Calculated properties

reduced-density amorphous InGaZnO4 (ρ = 5.24 g cm⁻³), Ga atom (bonded to 4 O; 3.98 Å from the defect) at an O vacancy (charge +2; the missing O was bonded to 1 In and 2 Zn; nearest metals Zn at 2.2 Å, In at 2.4 Å, Zn at 3.0 Å, Ga at 3.1 Å and Ga at 3.2 Å) by LAK on r²SCAN geometries (remark: such values missed their lab check; a learned potential made the glass) -> quadrupole coupling C_Q of ⁷¹Ga -15.7 MHz
amorphous 2:1:1 indium-gallium-zinc oxide, Ga atom (bonded to 6 O at 1.87 to 2.24 Å), quenched sample no. 1, free of defects by LAK on r²SCAN geometries (remark: such values missed their lab check; a learned potential made the glass) -> quadrupole coupling C_Q of ⁷¹Ga 8.1 MHz
amorphous Ga-Zn oxide (Ga:Zn = 2:1), Ga atom (bonded to 4 O; to 5 O without the defect; 2.34 Å from the defect) at an O vacancy holding two H (charge +2; as one H on metal and a hydroxyl; the missing O was bonded to 3 Ga; nearest metals Ga at 1.6 Å, Ga at 2.0 Å, Ga at 2.3 Å, Zn at 3.1 Å and Ga at 3.2 Å) by HSE06 on r²SCAN geometries (remark: such values missed their lab check; a learned potential made the glass) -> quadrupole coupling C_Q of ⁷¹Ga -20.2 MHz
amorphous In-Ga-Zn oxide (In:Ga:Zn = 5:1:3), Ga atom (bonded to 4 O; 3.04 Å from the defect) at interstitial H (charge +1; as a hydroxyl; nearest metals Zn at 2.3 Å, In at 2.6 Å, In at 2.7 Å, In at 2.7 Å and Zn at 3.0 Å) by LAK on r²SCAN geometries (remark: such values missed their lab check; a learned potential made the glass) -> quadrupole coupling C_Q of ⁷¹Ga -18.2 MHz
amorphous 1:3:2 indium-gallium-zinc oxide, Ga atom (bonded to 4 O; 3.24 Å from the defect) at an O vacancy (charge +2; the missing O was bonded to 1 In, 1 Ga and 1 Zn; nearest metals Zn at 2.4 Å, In at 2.9 Å, Ga at 3.2 Å, Ga at 3.3 Å and Ga at 3.4 Å) by DFT-r2SCAN (remark: such values missed their lab check; a learned potential made the glass) -> quadrupole coupling C_Q of ⁷¹Ga -28.6 MHz, field-gradient asymmetry η 0.87
amorphous In-Ga-Zn oxide (In:Ga:Zn = 2:1:2), Ga atom (bonded to 5 O; 3.65 Å from the defect) at an O vacancy holding two H (charge +2; as one H on metal and a hydroxyl; the missing O was bonded to 1 In, 1 Ga and 2 Zn; nearest metals Zn at 1.8 Å, Zn at 2.0 Å, Ga at 2.2 Å, In at 2.9 Å and Zn at 3.3 Å) by HSE06 on r²SCAN geometries (remark: such values missed their lab check; a learned potential made the glass) -> quadrupole coupling C_Q of ⁷¹Ga -15.7 MHz
amorphous 1:2:1 indium-gallium-zinc oxide, Ga atom (bonded to 5 O at 1.85 to 2.08 Å), quenched sample no. 1, free of defects by LAK on r²SCAN geometries (remark: such values missed their lab check; a learned potential made the glass) -> quadrupole coupling C_Q of ⁷¹Ga -22.8 MHz
amorphous gallium-zinc oxide (1:1 Ga:Zn), Ga atom (bonded to 4 O at 1.83 to 1.95 Å), quenched sample no. 1, free of defects by HSE06 on r²SCAN geometries (remark: such values missed their lab check; a learned potential made the glass) -> quadrupole coupling C_Q of ⁷¹Ga -19.1 MHz
amorphous 1:1:2 indium-gallium-zinc oxide, Ga atom (bonded to 4 O; 2.88 Å from the defect) at interstitial H (charge -1; as H on metal; nearest metals Zn at 1.7 Å, In at 1.9 Å, Ga at 2.9 Å, Zn at 3.4 Å and Zn at 3.5 Å) by DFT-r2SCAN (remark: such values missed their lab check; a learned potential made the glass; usually not the lowest form at this charge) -> quadrupole coupling C_Q of ⁷¹Ga -21.3 MHz, field-gradient asymmetry η 0.46
amorphous gallium-zinc oxide (5:1 Ga:Zn), Ga atom (bonded to 5 O; 3.71 Å from the defect) at interstitial H (charge +1; as a hydroxyl; nearest metals Ga at 2.4 Å, Ga at 2.6 Å, Ga at 2.6 Å, Ga at 2.8 Å and Ga at 3.4 Å) by HSE06 on r²SCAN geometries (remark: such values missed their lab check; a learned potential made the glass; includes a lasting rearrangement of the glass) -> quadrupole coupling C_Q of ⁷¹Ga 23.8 MHz
Ga2O3 in the amorphous state, Ga atom (with a share of the trapped electrons; neighbours O at 1.90, 1.93, 2.05 and 2.19 Å; nearest metal Ga at 2.36 Å; 1.92 Å from the defect) at an O vacancy holding one H (charge -1; as H on metal; the missing O was bonded to 3 Ga; nearest metals Ga at 1.7 Å, Ga at 1.9 Å, Ga at 2.2 Å, Ga at 2.7 Å and Ga at 3.2 Å) by DFT-r2SCAN (remark: such values missed their lab check; a learned potential made the glass; metals trap two of the electrons, and in HSE06 such forms are almost never as stable as charge +1) -> quadrupole coupling C_Q of ⁷¹Ga -29.4 MHz, field-gradient asymmetry η 0.63
amorphous 3:1:2 indium-gallium-zinc oxide, Ga atom (bonded to 4 O; 3.46 Å from the defect) at interstitial H (charge -1; as H on metal; nearest metals In at 1.8 Å, In at 2.1 Å, Zn at 2.6 Å, Ga at 3.1 Å and In at 3.2 Å) by HSE06 on r²SCAN geometries (remark: such values missed their lab check; a learned potential made the glass; usually not the lowest form at this charge) -> quadrupole coupling C_Q of ⁷¹Ga 8.1 MHz
amorphous In-Ga-Zn oxide (In:Ga:Zn = 4:1:1), Ga atom (bonded to 4 O; 3.26 Å from the defect) at interstitial H (charge +1; as a hydroxyl; nearest metals In at 2.4 Å, In at 2.6 Å, In at 2.7 Å, Zn at 2.7 Å and In at 3.1 Å) by DFT-r2SCAN (remark: such values missed their lab check; a learned potential made the glass) -> quadrupole coupling C_Q of ⁷¹Ga 29.0 MHz, field-gradient asymmetry η 0.12
amorphous In-Ga-Zn oxide (In:Ga:Zn = 1:1:4), Ga atom (bonded to 5 O at 1.87 to 2.09 Å), defect-free, quenched sample 1 by HSE06 on r²SCAN geometries (remark: such values missed their lab check; a learned potential made the glass) -> quadrupole coupling C_Q of ⁷¹Ga 22.4 MHz
amorphous 2:2:1 indium-gallium-zinc oxide, Ga atom (bonded to 5 O at 1.84 to 2.31 Å), quenched sample no. 3, free of defects by r²SCAN with semicore states (remark: such values missed their lab check; a learned potential made the glass) -> quadrupole coupling C_Q of ⁷¹Ga -25.8 MHz
amorphous 4:2:3 indium-gallium-zinc oxide, Ga atom (bonded to 4 O and 1 H; to 4 O without the defect; 1.97 Å from the defect) at interstitial H (charge -1; as H on metal; nearest metals In at 1.9 Å, Ga at 2.0 Å, Ga at 2.1 Å, Ga at 2.8 Å and Zn at 3.4 Å) by DFT-r2SCAN (remark: such values missed their lab check; a learned potential made the glass; usually not the lowest form at this charge) -> quadrupole coupling C_Q of ⁷¹Ga -17.2 MHz, field-gradient asymmetry η 0.75